compound; space group; system; method; result
hexagonal TmMgGa(101̄0) surface; P6̄2m, hexagonal; -; DFT (r2SCAN); surface energy 1.4 J/m2
Ca3Zn3Ga2; Cmcm; -; DFT (r2SCAN); "density 4.28 g/cm³; energy above competing phases 25 meV/atom; cohesive energy 2.46 eV/atom; states at Fermi level 0.51 per eV per atom"
Y4Ni2GaGe4; C2/m; (001) surface, no spin; DFT (r2SCAN); surface energy 1.3 J/m2
orthorhombic Zr₃Ni₄Si₄; Immm, orthorhombic; -; phonons alone in r2SCAN, at 300 K; "mean free path of electrons at 300 K in r2SCAN, with any correction for spin-orbit coupling 25.5 nm; phonon-limited resistivity at 300 K 32.37 μΩ cm"
TaNiGe; Pnma; -; Ziman's formula (on r2SCAN's electron-phonon coupling, with PBEsol's spin-orbit correction); rise of the phonon-limited resistivity with temperature at 300 K in r2SCAN, with any correction for spin-orbit coupling 0.355 % per K
rhombohedral CdZnTeS; R3m, rhombohedral; -; HSE06+D3; magnetic moment 0.0 μB/atom
hexagonal LuPtSn; P6̄2m, hexagonal; -; DFT (r2SCAN); volume 21 Å³/atom
2H-ZnSe; -; -; ensemble Monte Carlo (on r2SCAN's valleys corrected by HSE06); "fall of the electrons' velocity between the field of its maximum and twice that field 33 %; maximum drift velocity of electrons 1.81 10⁷ cm/s; field at which electrons reach 90% of their maximum velocity 22 kV/cm; electron mobility along the field by Monte Carlo 890 cm²/(V s); field at the electrons' peak velocity 29 kV/cm; mean energy of electrons at 100 kV/cm 1.122 eV"
monoclinic Lu₂MoO₆; C2/c, monoclinic; -; hybrid DFT (HSE06); theoretical least direct gap 3.19 eV
MgGa2SiN4; Pmn21; -; evGW0 from r2SCAN; least direct gap by evGW0 5.19 eV
monoclinic Sc₂CuSb₃; P2₁/m, monoclinic; nonmagnetic calculation; r2SCAN+rVV10; volume 23 Å³/atom
Nb6AlSn; Pm-3; -; DFT (r2SCAN); formation energy -0.2 eV/atom